Computed values

- 4H-SiC (P63mc), Al on Si's site next to vanadium (V, which isn't a vacancy) on Si's site, 4H polytype, charge 0, on the Si site with 4 C at 1.89 to 1.90 Å and the Si site with 4 C at 1.88 to 1.89 Å, atom: V with 4 C at 1.88 to 1.94 Å, part of the defect: DFT-r2SCAN Bader charge of V (ground state) 1.62 e
- Cl-passivated 2×1 Si(100) surface with each dimer atom capped by a single Cl, one impact of a neutral 75 eV Ar atom, normally incident, offset 0.1 Å from the centre of the widest interatomic gap at the top, straight-line path 1.90 Å from one Si 1.2 Å below the top and 0.15 Å from a second Si 2.5 Å below the top, T_s = 0 K, depth positive into the host from its highest atom, negative above: r2SCAN molecular dynamics (remark: one trajectory, not a mean) gain in potential energy (at 21.3 fs) 1.27 eV, gain in potential energy (at 24.7 fs) 3.37 eV, gain in potential energy (at 33.9 fs) 34.83 eV, gain in potential energy (at 44.3 fs) 9.74 eV, gain in potential energy (at 187.4 fs) 16.68 eV, gain in potential energy (at 355.4 fs) 15.00 eV
- elementary step SiH2I2(ads) → SiH2I(ads) + I(ads) on PF3-precovered (2.9 nm⁻²) δ-Ni2Si(100) with Ni termination, indexed in the b < a < c setting, supercell area of 1.05 nm²: harmonic transition-state theory on rev-vdW-DF2 (remark: this method missed its lab check on clean surfaces' barriers; the layer rearranges into a higher form than its reference, and a lower one may exist; a pose with a barely broken bond is lower; an adsorbate has partly split; an adsorbed state may be short-lived; it may split as it lands) log10 of the forward rate constant in s⁻¹ (200 °C) 9.0, log10 of the forward rate constant in s⁻¹ (300 °C) 9.6, log10 of the forward rate constant in s⁻¹ (400 °C) 10.0
- slab model of the orthorhombic Pca21 HfO2 (111) surface (free-standing, 10 cation layers), polar direction c, 45 Å² surface cell with 1 F⁻ attached to the positive face and 1 O exchanged for F on the negative face: one-shot HSE06 on r2SCAN+rVV10 orbitals and geometries (remark: not checked against measurements; the k-mesh can miss a band edge) ionisation energy (polarization's positive face) 8.37 eV, ionisation energy (polarization's negative face) 7.39 eV, electron affinity (polarization's positive face) 2.77 eV, electron affinity (polarization's negative face) 1.79 eV, calculated band gap (counting any surface states) 5.60 eV
- antipolar orthorhombic (Pbca) Hf0.5Zr0.5O2 with Sc on 12.5% of the cation sites and compensating vacancies on 3.12% of the O sites, clamped to the polar phase's (111) plane at -2% biaxial strain, in its own lowest orientation, one quasi-random Hf14Zr14Sc4O62 cell: DFT-PBEsol (remark: not checked against measurements) shortest edge of the pseudocubic cell 4.973 Å, middle edge of the pseudocubic cell 5.049 Å, longest edge of the pseudocubic cell 5.171 Å
- In2O3 (Ia-3) doped with lutetium to 4.8×10²⁰ cm⁻³ (1.56% of the indium sites), ordered neutral dopant array, site with 6 oxygen neighbours, undoped r2SCAN cell, site symmetry 2: DFT-r2SCAN (remark: not checked against measurements; another form is close in energy, and other methods may prefer it) linear lattice strain per dopant density 0.45 Å³, calculated change in the band gap from the dopants' lattice strain alone -0.004 eV
- amorphous InGaZnO4 with 6.9 OH/nm², band of the bend of OH bonded to Ga (mixed with the bend of OH bonded to two Zn; one mode per cell) at the reacting site before the step O-H* + O-SiH3* → (O)2SiH2* + H2 (earlier: SiH3(NiPr2) binds at O-H and loses NiPr2 as HNiPr2), 1.2 nm² surface cell: DFT-PBEsol (remark: such values missed their lab check in r2SCAN+rVV10; one small patch, and a learned potential made the glass) harmonic wavenumber 824 cm-1
- amorphous oxide with a metal composition of In:Ga:Zn = 1:4:1, O atom (bonded to 3 Ga; 3.69 Å from the defect) at interstitial H (charge +1; as a hydroxyl; nearest metals Ga at 2.4 Å, Ga at 2.6 Å, In at 2.6 Å, Zn at 2.8 Å and In at 3.3 Å): DFT-r2SCAN (remark: not checked against measurements; a learned potential made the glass; includes a lasting rearrangement of the glass; without the cell's charged background, about 0.2 eV higher per unit of positive charge; with the core hole its sign may differ) initial-state O 1s binding-energy shift (relative to its element's mean in the defect-free film) -0.28 eV, initial-state O 1s binding-energy shift (relative to the same atom without the defect) 0.07 eV